monoclinic HfO<sub>2</sub>(-111) fluorinated to 18.3 F atoms/nm², surface F atom (bonded to Hf, and to Ti of the adsorbate; level with the adsorbate-free surface's top heavy atom; one of 2 alike) beside intact adsorbed TiCl4, coverage 0.76 per nm² / r2SCAN ΔSCF on r2SCAN+rVV10 geometries (remark: its lab check passed, but had no case like this; the surface is metastable, as it has a lower form; partly dissociated, with a bond stretched by over 18%; a bond of the surface opens) / F 1s core ionization energy (relative to the vacuum level of the surface with no adsorbate, calibrated using one experimental peak): 692.01 eV